Simulation summary

PBEsol ΔSCF on r2SCAN+rVV10 geometries run on NH₂/H-terminated Si(100)-(2×1) (one of each per dimer, all NH₂ on the same side of the dimer row), surface N atom (bonded to 2 H and Si, and to B of the adsorbate; donating an H bond to N; 0.1 Å above the adsorbate-free surface's top heavy atom) beside intact adsorbed BCl3, areal coverage of 0.85 per square nanometer (remark: its lab check passed, but had no case like this) finished: nitrogen 1s ionisation energy referred to the adsorbate-free surface's vacuum level after calibration against a single measured line = 404.35 eV
r2SCAN ΔSCF on r2SCAN+rVV10 geometries run on non-crystalline Si₃N₄ functionalized with NH₂ at 4.3 groups/nm² and NH at 4.3 groups/nm², surface N atom (bonded to 2 H and Si, and to Al of the adsorbate; 0.9 Å below the adsorbate-free surface's top heavy atom) beside intact adsorbed AlMe2(OiPr), areal coverage of 0.86 per square nanometer (remark: its lab check passed, but had no case like this; one small patch, and a learned potential made the glass; the surface is metastable, as it has a lower form) finished: nitrogen 1s ionisation energy referred to the adsorbate-free surface's vacuum level after calibration against a single measured line = 403.43 eV, EB(N 1s) − EB(substrate N 1s) = 2.41 eV, initial-state term of ΔEB(N 1s) relative to the substrate line = 1.71 eV, final-state term of ΔEB(N 1s) relative to the substrate peak = 0.70 eV